transition-state theory on HSE06-D3(BJ)//r2SCAN+rVV10 with a CCSD(T) cluster correction gives the etch step (*O)SiF3 + HF(g) → *OH + SiF4(g) (HF breaking the last Si-O back bond) on α-cristobalite SiO2(101) at a single-silanol coverage of 4.9 groups/nm² (supercell cross-section 1.63 nm²) (remark: r2SCAN+rVV10 missed its lab check on barriers) a log10 reaction rate (s⁻¹ per free site, from gas, 1 Torr, 25 °C) of -11.6, a log10 reaction rate (s⁻¹ per free site, from gas, 1 Torr, 250 °C) of -5.7, a log10 reaction rate (s⁻¹ per free site, from gas, 1 Torr, 600 °C) of -2.5, a log base 10 of the per-second reaction rate constant of the adsorbed species at 25 °C of -10.0, a log base 10 of the per-second reaction rate constant of the adsorbed species at 250 °C of -0.5 and a log base 10 of the per-second reaction rate constant of the adsorbed species at 600 °C of 4.6.
transition-state theory on HSE06-D3(BJ)//r2SCAN+rVV10 with a ωB97M-V cluster correction gives the reaction GeCl2(g) + Cl* → GeCl3* (insertion in a surface bond) at a surface Si atom on Si(111) covered with adsorbed chlorine (slab area 1.15 nm² per cell) (remark: not checked against measurements) a log10 reaction rate (s⁻¹ per free site, from the gas, 1 Torr, 400 °C) of -10.1, a log10 reaction rate (s⁻¹ per free site, from the gas, 1 Torr, 600 °C) of -7.6, a log10 reaction rate (s⁻¹ per free site, from the gas, 1 Torr, 800 °C) of -5.9, a log10 reaction rate (s⁻¹ per free site, from the gas, 1 Torr, 1000 °C) of -4.8, a base-10 log of the elementary-step rate constant, in s⁻¹, from the adsorbed initial state at 400 °C of -1.7 and a base-10 log of the elementary-step rate constant, in s⁻¹, from the adsorbed initial state at 600 °C of 1.3.